formula & symmetry & theory & result \\
\hline
Y$_{2}$Zn$_{5}$Si & Cmcm & DFT-r2SCAN & plasma frequency 3.39 eV; rms Fermi velocity 4.58 ×10⁵ m/s; resistivity times mean free path 21.8 ×10⁻¹⁶ Ω m²; lowest plasma frequency 2.20 eV; highest plasma frequency 4.53 eV; resistivity times mean free path along best axis 13.0 ×10⁻¹⁶ Ω m² \\
La3Pd5 & Cmcm & DFT-r2SCAN & colour CIELAB (L*) 74; colour CIELAB (a*) 0.00; colour CIELAB (b*) 0.00; colour CIELAB (C*) 0.00 \\
MgInBi2 & P4/mmm & r2SCAN+rVV10 & nearest neighbours (Mg–Bi) 3.21 Å; nearest neighbours (In–In) 3.49 Å \\
La3ZnGa & Fmmm & DFT-r2SCAN & energy of formation -0.4 eV per atom \\
TiCoPdSn & F-43m & DFT-r2SCAN & unscreened plasma energy of free electrons 2.22 eV; lowest plasmon 14.19 eV; sunlight absorbed by an opaque piece 50 %; daylight through a 10 nm film 31 %; mean interband ε2 from 800 to 2500 nm 31 \\
MgCdSnO$_{4}$ & Imma & DFT-r2SCAN & energy above hull 0.0 meV/atom; cohesive energy 4.52 eV/atom; density 5.98 g/cm³; formation energy with spin-orbit coupling -2.031 eV/atom \\
Mn2NiP & I-4 & DFT-r2SCAN & nearest neighbours (Ni–P) 2.27 Å; nearest neighbours (Mn–P) 2.38 Å \\
Fe4Ni15Rh & P4/mmm & r2SCAN + SOC & magnetic anisotropy constant -0.89 MJ/m³; magnetic anisotropy energy -0.064 meV per magnetic atom; spin magnetisation 1.30 T \\